Al5PAs4 (R3m), under biaxial strain of -0.5% in the (0001) plane; PET-OMat-S (machine-learned potential); elastic strain energy: 0.571 meV/atom; average in-plane stress (tensile positive): -0.802 GPa
Ga8P7As (R3), +2% biaxial strain in the (0001) plane; SevenNet-l3i5 (machine-learned potential); elastic strain energy: 5.589 meV/atom; average in-plane stress (tensile positive): 2.262 GPa
hafnium vanadium oxide HfVO4 (Pmc2_1), -0.5% uniaxial deformation along [001]; MACE-MPA-0 (machine-learned potential); elastic strain energy: 0.083 meV/atom; σ (uniaxial, tension positive): -0.282 GPa
HfNi12Ga3 intermetallic (P4/mmm), under biaxial strain of -1% in the (001) plane; PET-OMat-S (machine-learned potential); elastic strain energy: 1.557 meV/atom; average in-plane stress (tensile positive): -2.178 GPa
β-cristobalite silica (I-42d), +1.5% biaxial strain parallel to (001), zero out-of-plane strain; SevenNet-0+D3(BJ) (machine-learned potential); elastic strain energy: 0.840 meV/atom; average in-plane stress (tensile positive): 0.614 GPa
palladium platinum germanide PdPtGe (Pm), under biaxial strain of +0.8% in the (010) plane; PET-OMAD-S (machine-learned potential); elastic strain energy: 0.400 meV/atom; average in-plane stress (tensile positive): 0.583 GPa
Cu3Zn2Al5 intermetallic (Cm), -2.4% uniaxial deformation along [001]; PET-OMAD-S (machine-learned potential); elastic strain energy: 2.233 meV/atom; σ (uniaxial, tension positive): -2.121 GPa
beta-gallium selenide, under biaxial strain of +1% in the (0001) plane; SevenNet-l3i5+D3(BJ) (machine-learned potential); elastic strain energy: 1.661 meV/atom; average in-plane stress (tensile positive): 1.056 GPa
Ba3Al3SiGe2 (R32), +4.5% biaxial strain parallel to (0001), zero out-of-plane strain; PET-MAD-S 1.6 (machine-learned potential); elastic strain energy: 43.95 meV/atom; average in-plane stress (tensile positive): 4.908 GPa
ilmenite CdSnO3 (R-3), +1% biaxial strain in the (10-10) plane; MACE-MPA-0+D3(BJ) (machine-learned potential); elastic strain energy: 1.601 meV/atom; average in-plane stress (tensile positive): 1.923 GPa
vanadium niobium sulfide VNbS4 (Cmmm), under biaxial strain of +3% in the (001) plane; MACE-MPA-0 (machine-learned potential); elastic strain energy: 15.22 meV/atom; average in-plane stress (tensile positive): 4.127 GPa
PtBi2 (P31m), -3% biaxial strain in the (0001) plane, other dimensions held; PET-MAD-S 1.6 (machine-learned potential); elastic strain energy: 19.32 meV/atom; average in-plane stress (tensile positive): -4.334 GPa